## amorphous In-Ga-Zn oxide (In:Ga:Zn = 1:2:1), O atom (bonded to 2 In, 1 Ga and 1 Zn at 1.84 to 2.59 Å), defect-free, quenched sample 7
HSE06 on r2SCAN geometries results
remark: such values missed their lab check; a learned potential made the glass
¹⁷O quadrupole coupling C_Q (eQV_zz/h): 3.75 MHz

## Si2N2O in Cmc21, Mn on Si's site, charge -2, spin 5/2, about C1 symmetry, nucleus: Si with 1 O at 1.56 Å and 3 N at 1.75 Å, 3.13 Å from the atom with the most spin
DFT-HSE06 results
remark: the isotropic part lacks core polarization
²⁹Si A-tensor principal component of least magnitude: -4.37 MHz
intermediate-magnitude principal value of the ²⁹Si hyperfine tensor: -4.41 MHz
largest-magnitude principal component of A(²⁹Si): -5.94 MHz